DFT results

WMoO6 [Pm], sheet, 1 layer by LDA (remark: doubtful: it includes the strain energy of another functional's geometry) → E$_{form}$ -2.24 eV/atom
zinc germanium dinitride [P3m1, no. 156], neutral nitrogen interstitial (N$_{i}$), cell size N$_{atoms}$ = 36 by PBEsol → maximum host-atom displacement 0.783 Å
Pd$_8$In$_2$Se [P4/mmm, no. 123] by PW91 → near-Fermi-level density of states (DOS, window half-width ≈ 0.4 eV) 0.348 states/eV per atom
In$_2$GaP$_3$ [Imm2, no. 44], (1 0 0) surface plane, t$_{film}$ = 8.0 Å by HSE06@PBE → electron affinity (EA) 3.70 eV
cubic cadmium(II) telluride [F$\bar{4}$3m, no. 216], (1 1 0) surface plane, t$_{film}$ = 18.4 Å by PBEsol+D3 → calculated E$_{gap}$ 1.25 eV; vs experimental value: bulk CdTe (F-43m): band gap = 1.56 eV (bulk)
rock-salt CaTe [Fm-3m], (001) surface, 18.9 Å film by PW91 (remark: doubtful: it includes the strain energy of another functional's geometry) → surface formation energy 0.28 J m-2
wurtzite gallium monophosphide, (11$\bar{2}$0) surface plane, t$_{film}$ = 11.5 Å by optB88-vdW → electron affinity (EA) 3.97 eV; vs experimental value: GaP (zincblende, F-43m): electron affinity = 3.8 eV (298 K)
chalcopyrite CuInSe2 [I-42d], Sn substituting for In, 1 in 8 by PBE → lattice parameter a 5.886 Å, unit cell dimension c 11.84 Å, mean distance between the dopant and its 4 nearest neighbours 2.759 Å, atomic volume change ΔΩ/Ω$_0$ 0.780 %
Ag5CdSn2 [Pmm2], Mg substituting for Cd, 1 in 4 by PBEsol → lattice parameter a 4.748 Å, length of lattice vector b 6.033 Å, unit cell dimension c 5.219 Å, mean distance between the dopant and its 12 nearest neighbours 2.989 Å, atomic volume change ΔΩ/Ω$_0$ -0.441 %
platinum disulphide [P$\bar{3}$m1, no. 164], phosphorus dopant on a sulfur site (P$_{S}$), doped at 1 in 18, biaxially strained by -0.8% in the (0001) plane by LDA (remark: doubtful) → total spin moment per cell 0.000 μB, largest single-site spin moment (m$_{max}$) 0.000 μB
Ti3NbN4 [P4/mmm] by PBE → volume 9.9 A^3/atom
Al$_6$WO$_{12}$ [R$\bar{3}$, no. 148] by r2SCAN (remark: doubtful) → harmonic average of the effective mass of holes over crystal directions 0.996 m₀
MgZnO$_2$ [I4$_1$/amd, no. 141], (0 0 1) surface plane, t$_{film}$ = 8.5 Å by PBEsol → surface formation energy 0.86 J m-2
rocksalt scandium monobismuthide, (0 0 1) surface plane, t$_{film}$ = 5.9 Å by MS2 (remark: doubtful: it includes the strain energy of another functional's geometry) → surface formation energy 0.57 J m-2
PdNi$_7$Ge$_4$Si$_4$ [Pm, no. 6], indium dopant on a germanium site (In$_{Ge}$) (site 2 of 4), 25% In doping by AM05 → near-Fermi-level density of states (DOS, window half-width ≈ 0.4 eV) 0.312 states/eV per atom
Pt$_2$SSe$_3$ [P3m1, no. 156], antimony dopant on a selenium site (Sb$_{Se}$) (site 1 of 3), sublattice concentration 1/12 by PBE+D3(BJ) → lattice parameter a 3.740 Å, unit cell dimension c 9.560 Å, mean distance between the dopant and its 3 nearest neighbours 2.640 Å, atomic volume change ΔΩ/Ω$_0$ 0.975 %
chalcopyrite AgGaS2 [I-42d], (110) surface, 10.0 Å film by PBEsol → surface formation energy 0.42 J m-2
hafnium(IV) bromide [P2/c, no. 13] by SCAN (remark: doubtful) → harmonic average of the effective mass of holes over crystal directions 1.216 m₀
LaY [P$\bar{6}$m2, no. 187] by PET-OMat-S (machine-learned potential) → volume 35.2 A^3/atom
Mo$_2$RuN$_3$ [Cc, no. 9], neutral vacant molybdenum site (Va$_{Mo}$) (site 2 of 2), cell size N$_{atoms}$ = 36 by r2SCAN → mean outward relaxation of the nearest neighbours around the defect -0.009 Å, maximum host-atom displacement 0.231 Å
germanium(IV) selenide [Fdd2, no. 43], (0 1 0) surface plane, t$_{film}$ = 9.7 Å by LDA → ionization potential (IP) 5.98 eV
Sc$_4$AlN$_5$ [C2/m, no. 12], (1 0 0) surface plane, t$_{film}$ = 4.5 Å by PBE → average distance from each atom to its closest neighbor 1.970 Å, distance between the top and bottom atomic planes of the slab 3.001 Å, shortest interatomic distance 1.894 Å
Sn$_2$GeSi [R3m, no. 160] by PBEsol → lattice parameter a 4.249 Å, unit cell dimension c 21.34 Å, density 5.049 g/cc, average distance from each atom to its closest neighbor 2.579 Å, shortest distance between non-H atoms 2.542 Å
BaNa$_2$S$_2$ [P$\bar{3}$m1, no. 164], arsenic dopant on a sulfur site (As$_{S}$), sublattice concentration 1/12 by PBEsol → substitution energy E$_{sub}$ 3.28 eV